{"formula": "MnAu6Zn", "sg": "C2/m, no. 12", "xc": "r2SCAN meta-GGA", "D(E) averaged from about 0.2 eV below to about 0.2 eV above EF [states/eV per atom]": 0.334, "electron spin polarization in an energy window around EF [%]": -19.95, "largest on-site spin moment [Bohr magnetons]": 4.201}
{"formula": "TaWTi2C4", "sg": "C2/m", "xc": "DFT (PBEsol)", "D(E) averaged from about 0.2 eV below to about 0.2 eV above EF [states/eV per atom]": 0.339, "isotropic shear modulus μ (Hill approximation) [GPa]": 219.7, "Young's modulus (Voigt–Reuss–Hill average) [GPa]": 534.9, "ν (Hill average)": 0.217, "polycrystalline longitudinal sound velocity [km/s]": 7.674, "aggregate shear-wave velocity VS [km/s]": 4.612}